Computed values

crystal  symmetry  case  functional  remark  result
ordered In$_{0.75}$Al$_{0.25}$As  #215  Sn substitutional on As, ordered phase of the alloy  r2SCAN+rVV10  this charge state isn't settled  minimum Sn–Al interatomic distance in charge state +1 2.62 Å; Δr(Sn) from the lattice site, q = +1 0.13 Å
CuAu-I Ga$_{0.5}$Al$_{0.5}$As  -  Sn substitutional on As, ordered phase of the alloy  HSE06  -  minimum Sn–Al interatomic distance in charge state 0 2.57 Å; Δr(Sn) from the lattice site, q = 0 0.08 Å
AlSb  F-43m  Sn on Sb's site  DD-RSH-CAM  -  minimum Sn–Al interatomic distance in charge state 0 2.63 Å; Δr(Sn) from the lattice site, q = 0 0.06 Å